DFT results

Calculations on Nb3Cu on top of a-HfO2 with r2SCAN with HSE06 band edges (remark: a learned potential made the glass; doubtful) yield a p-type Schottky barrier height of 4.108 eV.